Computed values

A (0001)-oriented surface of actinium oxide (Ac3O4) [No. 164] was studied in r2SCAN meta-GGA, where its specific surface energy equals 0.7 J m⁻².
A (001)-oriented surface of Fe2GeScSiZr [No. 51] was studied in r2SCAN meta-GGA, where its specific surface energy equals 1.4 J m⁻².
Within r2SCAN meta-GGA, a (101)-oriented surface of yttrium zirconium nitride (YZr11N16) [No. 6] is found to have a specific surface energy of 1.6 J m⁻².
sodium lithium beryllium sulfide (Na3Li3BeS4) [No. 186] was studied in r2SCAN meta-GGA, where its total magnetic moment per atom equals 0.0 Bohr magnetons per atom.
Rb2Se3Te [No. 198] was studied in r2SCAN+rVV10, where its cell volume per atom equals 35 Å3/atom.
thulium palladium germanide (Tm5PdGe2) [No. 63] was studied in r2SCAN meta-GGA, where its formation energy equals -0.9 eV per atom.
A (10-1)-oriented surface of Mn-Fe-Ga compound MnFe4Ga [No. 2] was studied in r2SCAN meta-GGA, where its specific surface energy equals 1.9 J m⁻².
CuTa2O6 [Immm] was studied in r2SCAN meta-GGA, where its total magnetic moment per atom equals 0.0 Bohr magnetons per atom.
Al14As27Ga13Ge2 [No. 146] was studied in HSEsol, where its calculated band gap Eg equals 1.2 eV.
Within r2SCAN+rVV10, calcium cadmium sulfide (CaCdS2) [No. 166] is found to have a density of 4.21 g/cm3, a formation energy with respect to competing phases of 42 meV/atom and a cohesive energy (E_coh) of 4.01 eV per atom.
Within r2SCAN+U, Ba2CoO6Sb [No. 187] is found to have a shear modulus μ of 69 GPa and a tensile modulus of 172 GPa.
the Au-Ga-Al compound Au3GaAl8 [No. 221] was studied in r2SCAN meta-GGA, where its shear modulus μ equals 52 GPa and its tensile modulus equals 134 GPa.
A (100)-oriented surface of GeHg10S8Se4Tc [No. 1] was studied in r2SCAN+rVV10, where its specific surface energy equals 0.3 J m⁻².
Within r2SCAN meta-GGA, Re8Al9Ge7H [Pm] (no spin) is found to have a calculated band gap Eg of 0.3 eV.
Within r2SCAN meta-GGA, CrO64Sr16Te15 [No. 3] is found to have a cell volume per atom of 15 Å3/atom.
Within DFT (PBEsol), a (015)-oriented surface of MoPt2-type Pt2W is found to have a WF of 5.4 eV.
A (0001)-oriented surface of Ni-Rh-Pt-Cd compound Ni26Rh2Pt49Cd [No. 143] was studied in r2SCAN meta-GGA, where its specific surface energy equals 1.1 J m⁻².
Within r2SCAN meta-GGA, C12Hf6KO6RbTi9 [No. 149] (remark: with most of the surface rearranged) is found to have a surface energy weighted by Wulff facet area fractions of 0.76 J m⁻², a Wulff area ratio A_{hkl}/A_total for the dominant form of 66 %, a particle flatness (Wulff model) of 4.12 and an elongation of the equilibrium morphology of 1.
Within HSE06 hybrid DFT, Cu2Ga2SeTe3 [No. 5] is found to have a calculated band gap Eg of 1.3 eV.
Ta4MoS10 [Cm] was studied in r2SCAN+rVV10 (remark: the magnetic order is undecided), where its total magnetic moment per atom equals 0.1 Bohr magnetons per atom.
Within r2SCAN+rVV10, BiInO6Te [No. 149] is found to have a cell volume per atom of 14 Å3/atom.
AsGa2SbSe2 [No. 156] was studied in r2SCAN meta-GGA, where its density equals 4.81 g/cm3, its formation energy with respect to competing phases equals 40 meV/atom and its cohesive energy (E_coh) equals 3.14 eV per atom.
Be2PoTe [No. 115] was studied in r2SCAN meta-GGA, where its density equals 6.16 g/cm3, its formation energy with respect to competing phases equals 5 meV/atom and its cohesive energy (E_coh) equals 3.30 eV per atom.
strontium cobalt nitride (Sr10Co4N9) [No. 85] was studied in r2SCAN meta-GGA (remark: the magnetic order is undecided), where its total magnetic moment per atom equals 0.1 Bohr magnetons per atom.